Simulation summary

| compound | space group | case | method | remark | isotropic ¹⁷⁷Hf hyperfine coupling a [MHz] | axial ¹⁷⁷Hf hyperfine coupling b (A∥ = a + 2b) [MHz] |
|---|---|---|---|---|---|---|
| ferroelectric orthorhombic HfO2 | - | Hf-site Ti complexed with Hf-site Si, charge +1, spin 1/2, about C1 symmetry, nucleus: Hf with 7 O at 2.00 to 2.47 Å, 2.47 Å from the atom with the most spin | r2SCAN on HSE06 geometries | a lower, rearranged state exists; the electron may be partly the host's own; the isotropic part lacks core polarization | -5.08 | -0.08 |
| ZrHfO4 | #7 | Hf-site Si complexed with Hf-site Sc, polar orthorhombic phase, Hf and Zr in alternate (001) planes, charge 0, spin 1/2, about C1 symmetry, nucleus: Hf with 7 O at 2.10 to 2.23 Å, 3.63 Å from the atom with the most spin | PBEsol on HSE06 geometries | a lower, rearranged state exists; the isotropic part lacks core polarization | -8.83 | 0.21 |